Calculated properties

gaseous Mn(CF3)(CO)4⁺, doublet, cation of: tetracarbonyl(trifluoromethyl)manganese by r²SCAN-D4//ωB97X-D3(BJ) (remark: a ground state's spin is unsure) -> ΔE_elec (quartet − doublet) 0.53 eV, sextet–doublet electronic energy difference, E(sextet) − E(doublet) 1.22 eV
monoclinic HfO2 in P21/c, In on Hf's site next to Zr on Hf's site, charge 0, spin 1/2, about C1 symmetry, nucleus: In with 7 O at 2.09 to 2.49 Å, part of the defect, 2.49 Å from the atom with the most spin by r²SCAN on HSE06 geometries (remark: the isotropic part lacks core polarization) -> indium-115 isotropic HFC constant -121 MHz, anisotropic ¹¹⁵In hyperfine interaction constant b (A∥ = a + 2b) 2.32 MHz
Ge4Se3S in P-1, Sb on S's site, an ordered alloy, with the pure elements as reservoirs by rev-vdW-DF2 with HSE06 band edges (remark: not checked against measurements) -> formation energy for EF in the middle of the band gap 1.44 eV, favoured charge state with the Fermi energy at the middle of the band gap -1 e
tetragonal BaTiO3(001) thin film (space group P4mm) with platinum (001) top and bottom electrodes shorted together, BaO-terminated, 17 cation planes thick, fcc Pt electrodes lattice-matched to the film, sharp monodomain model, top interface's terminal cations fully replaced by La, P pointing down, away from the top interface by PBEsol on r²SCAN+rVV10 geometries (remark: not checked against measurements) -> change in conduction band offset at the top electrode relative to the stoichiometric interface 0.39 eV
Al3InP4 in P-43m, vanadium replacing In, ordered structure, atoms exchanged with the bulk elements by r²SCAN with HSE06 band edges (remark: not checked against measurements) -> formation energy for EF in the middle of the band gap 0.39 eV, favoured charge state with the Fermi energy at the middle of the band gap 0.00 e
Ta_2 cluster on monolayer MoTe2, lowest-energy 3D or upright configuration by r²SCAN+rVV10 (remark: the heaped form may be barely stable, or a saddle) -> shortest intracluster Ta–Ta distance 2.21 angstrom, shortest adsorbate–Te(surface) distance 2.82 angstrom, qB(cluster) 0.39 e, net spin magnetisation of the cluster by Hirshfeld partitioning 0.3 μB, E_adh (vs. isolated cluster at its as-adsorbed geometry, positive if bound) 1.80 eV
alpha-cristobalite SiO2 (101) surface, single silanol coverage 4.9 /nm², reaction O-Cu(hfac)* + N2H4 → O-Cu(NHNH2)* + Hhfac (co-reactant's ligand exchange; following O-H* + Cu(hfac)2 → O-Cu(hfac)* + Hhfac; the grafted Cu is bonded to one O of the surface), periodic surface cell, 1.63 nm² by transition-state theory on r²SCAN+rVV10 (remark: this method missed its lab check on barriers; the products lie above the transition state) -> log rate (base 10, s⁻¹ per free site) with the gas at 1 Torr as the initial state, at 400 °C 1.8, log10[k(100 °C)/s⁻¹], starting from the adsorbed state -6.4, log10[k(200 °C)/s⁻¹], starting from the adsorbed state -2.2, log10[k(300 °C)/s⁻¹], starting from the adsorbed state 0.5, log10[k(400 °C)/s⁻¹], starting from the adsorbed state 2.4
LuSi in Cmcm, antisite disorder, LRO parameter 0.75, ordered = 1, random = 0 by DFT-PBEsol (remark: the lattice partly rebuilt itself on relaxing; a cell changed shape, which a film might not allow; not fully relaxed) -> g(EF), electronic density of states per atom at the Fermi level 0.55 states/(eV atom), excess energy per atom over the defect-free crystal 0.283 eV/atom
cubic Sc2O3, V_{O}-H_{i} pair, charge -1, C1 symmetry, local vibrational mode: the highest of 3 by RPBE at r²SCAN's lattice -> harmonic vibrational frequency (80-site supercell, single k-point) 1552 cm⁻¹
hydroxylated α-Al2O3(0001), with 5.1 terminal OH and 5.1 bridging OH per nm², recoil ejection of OH from the surface, 6.835 eV center-of-mass recoil of OH along the outward normal, with its O atom 0.61 Å below the highest atom and 1 O-Al bond to the substrate, cell area 1.37 nm², T = 0 K, one trajectory by r²SCAN molecular dynamics -> ΔE_pot at 6.39 fs 1.68 eV, ΔE_pot at 14.08 fs 3.40 eV, ΔE_pot at 23.03 fs 4.64 eV, ΔE_pot at 36.53 fs 5.58 eV, ΔE_pot at 51.53 fs 5.94 eV
4H-SiC, Ag_{Si}, 4H polytype, charge 0, spin 3/2, on the hexagonal site of Si, about C3v symmetry, nucleus: C with 4 Si at 1.87 to 1.89 Å, 4.78 Å from the atom with the most spin, mean of 6 alike by DD-PBE0 on HSE06 geometries -> isotropic ¹³C hyperfine coupling constant 4.05 MHz, ¹³C anisotropic hyperfine parameter b (A∥ = a + 2b) 1.68 MHz, net spin within the atom's Voronoi cell 0.043 electrons
bare Ir(111), band of the C-H stretch of CH3 bonded to N (the 2nd highest in wavenumber of 3 such; one mode per cell) at the reacting site before the step NMe2* + H* → HNMe2 (earlier: HNMe2 dissociates at a bond to H), 1.0 nm² cell by rev-vdW-DF2 (remark: such values missed their lab check in r2SCAN+rVV10) -> harmonic wavenumber 2791 cm⁻¹
orthorhombic Sb2Se3, Ge_{Se}, at the 4c position, 3 × Sb at ⟨d⟩ = 2.87 Å by DD-RSH-CAM (remark: a further charge may be stable) -> highest thermodynamically stable charge state 4 e, q_min (lowest stable charge state) -2 e
the reaction (CH3)2NNH2* → CH3N(CH2)NH2* + H* on Ru(0001) precovered with 1.3 cod per nm², 1.59 nm² cell, cod: 1,5-cyclooctadiene by harmonic transition-state theory on optB88-vdW//rev-vdW-DF2 (remark: the same calculation in rev-vdW-DF2 missed its lab check on clean surfaces' barriers; any barrier to entering the layer is left out; may be too fast, as any rise to the separated fragments isn't counted) -> log₁₀ of the reaction probability per gas-surface collision at 300 °C, without blocking by the layer 0.0
HfC in Fm-3m, diffusion of interstitial Fe by RPBE on r²SCAN geometries -> m_Fe at the TS 1.30 μB
GaP, Si_{Ga}-V_{Ga} pair, charge 0, spin 1, about Cs symmetry, nucleus: P with 1 Si at 2.23 Å and 2 Ga at 2.38 Å, 3.69 Å from the atom with the most spin by r²SCAN on HSE06 geometries (remark: rough, as it's sensitive to the k-mesh; the isotropic part lacks core polarization) -> isotropic hfcc a(³¹P) 57.5 MHz, ³¹P anisotropic hyperfine coupling constant b (A∥ = a + 2b) 10.0 MHz